Simulation summary

Task: estimate the DD-PBE0 on HSE06 geometries result for F on C's site next to Sc on Si's site in 4H-SiC (P63mc) (4H polytype, charge +1, spin 1/2, on the hexagonal site of C and the quasi-cubic site of Si, about Cs symmetry, nucleus: Sc with 4 C at 2.08 to 2.94 Å and 1 F at 2.12 Å, part of the defect, 3.0 Å from the atom with the most spin).
Answer: net spin on the atom (in its Voronoi cell) 0.099 electrons

Q: What does r2SCAN give for Si diffusion along the Σ11 (332)[1-10] symmetric tilt grain boundary in fcc Al (remark: this method missed its lab check)?
A: The segregation energy from its most stable site in bulk Al (negative if bound) is -0.31 eV.

Task: estimate the PBEsol on HSE06 geometries result for the Be_B-Si_B associate in h-BN (P6_3/mmc) (at the measured lattice, charge -1, spin 1/2, about C1 symmetry, nucleus: Be with 3 N at 1.54 to 1.58 Å, part of the defect, 2.51 Å from the atom with the most spin) (remark: this charge is never the stable one).
Answer: isotropic ⁹Be hyperfine coupling a 0.22 MHz, axial ⁹Be hyperfine coupling b (A∥ = a + 2b) -0.41 MHz, quadrupole coupling eQVzz/h of ⁹Be 2.36 MHz and net spin on the atom (in its Voronoi cell) 0.005 electrons

Q: What does r2SCAN give for a Zn atom (bonded to 4 O; 3.62 Å from the defect) at an O vacancy (charge +2; the missing O was bonded to 1 Ga and 3 Zn; nearest metals Zn at 2.0 Å, Zn at 2.5 Å, Zn at 2.8 Å, Zn at 2.8 Å and Ga at 3.0 Å) in amorphous In-Ga-Zn oxide (In:Ga:Zn = 1:3:6) (remark: such values missed their lab check; a learned potential made the glass; includes a lasting rearrangement of the glass)?
A: The quadrupole coupling C_Q of ⁶⁷Zn is 15.7 MHz and the field-gradient asymmetry η is 0.16.

Task: estimate the DD-PBE0 on HSE06 geometries result for the Ga_Zr-v_O associate in monoclinic ZrO2 (charge 0, spin 1/2, on the O site with 3 Zr at a mean 2.09 Å, about C1 symmetry, nucleus: Zr with 6 O at 2.04 to 2.28 Å, 3.48 Å from the atom with the most spin) (remark: not checked against measurements; this charge is never the stable one).
Answer: quadrupole coupling eQVzz/h of ⁹¹Zr -52.2 MHz

Q: What does RPBE//rev-vdW-DF2 give for the reaction Al(acac)Cl2* → Al(acac)Cl* + Cl* on Al/Cu-terminated η2-CuAl(001) (axes b < c < a) (acac: acetylacetonate) (remark: the saddle has no imaginary mode on a rigid slab)?
A: The activation barrier from the adsorbed reactant is 0.01 eV and the energy of the transition state relative to the gas-phase reactant is -0.48 eV.

Task: estimate the r2SCAN+rVV10 result for an α-In2Se3-type monolayer of AlInS3 (S-Al-S-In-S from the bottom) (the polar form is the one with its fourfold metal below, lowest form kept from a search in a 1×1 cell, on the polar form's lattice, space group P3m1) (remark: not checked against measurements; only roughly relaxed, and may have returned to the polar or another known form).
Answer: energy relative to the polar form -5.00 meV per 5-atom cell, magnitude of the electrostatic potential step across it 1.97 V and thickness between its outer atomic planes 6.03 Å

Task: estimate the r2SCAN result for Ir on W's site in W (Im-3m) (remark: not checked against measurements).
Answer: solution energy (against bulk Ir) 0.81 eV

Task: estimate the RPBE//r2SCAN+rVV10 result for the removal of one surface atom as RuF2(g) on Ru(0001)-(2×2)-O (0.25 ML, hcp sites) after adsorption of 15.9 F/nm² (1.01 nm² supercell) (remark: not checked against measurements; a rebuilt layer, which a real surface needn't reach; an upper bound).
Answer: removal energy (at the easiest site found, with any ligands taken from the surface) 2.57 eV

Task: estimate the BEEF-vdW on rev-vdW-DF2 geometries result for an ordered monolayer of the sulfonic acid C6H6O3S (R-SO3H → RSO3* + ½ H2, R = phenyl) on bare Ir(111) (remark: not checked against measurements; a thicker slab probably binds a little more strongly; a small difference, which magnifies errors).
Answer: reaction energy per added molecule (on going from 3.93 to 4.49 per nm², negative if favourable) 0.6 eV and reaction energy per added molecule (on going from 4.49 to 5.24 per nm², negative if favourable) 0.2 eV

Q: What does ωB97M-V/SMD//B3LYP-D4 give for the aqueous cleavage of the Si-O bond of Si(OH)2F-OH by water (3 further explicit waters, in pure water, associative path) (remark: this method missed its lab check)?
A: The electronic energy of the reactant complex relative to the separated reactants is -44.0 kJ/mol, the electronic energy of the first transition state relative to the separated reactants (Si-O forms) is -21.2 kJ/mol, the electronic energy of the first intermediate relative to the separated reactants (adduct) is -30.2 kJ/mol, the electronic energy of the second transition state relative to the separated reactants (2 H transfers) is -1.0 kJ/mol, the electronic energy of the second intermediate relative to the separated reactants (adduct) is -16.2 kJ/mol and the electronic energy of the third transition state relative to the separated reactants (H transfer) is -16.9 kJ/mol.

Task: estimate the rev-vdW-DF2 result for Ru(EtCp) adsorbed on Al/Ru-terminated RuAl(110).
Answer: net Bader charge on the adsorbate -0.37 e, work function change on adsorption (one adsorbate per 1.01 nm²) -0.90 eV and highest harmonic wavenumber of the adsorbate 3154 cm-1